Computed values

compound & space group & system & functional & remark & E$_{surf}$ [J/m²] \\
\hline
FeZn2 & Cmcm & (001) surface, 6.3 Å film & HISS & doubtful: it includes the strain energy of another functional's geometry & 1.11 \\